DFT results

rev-vdW-DF2 gives galena (PbS) a calculated largest energy gap near the Fermi level of 0.411 eV and a calculated highest occupied to lowest unoccupied eigenvalue gap of 0.411 eV. In the lab, it shows a band gap of 0.4 eV (298 K).
HSEsol+SOC gives a neutral O interstitial in B5PAs2Sb2 in Imm2 (50-atom cell) a calculated largest energy gap near the Fermi level of 1.008 eV and a calculated highest occupied to lowest unoccupied eigenvalue gap of 1.008 eV.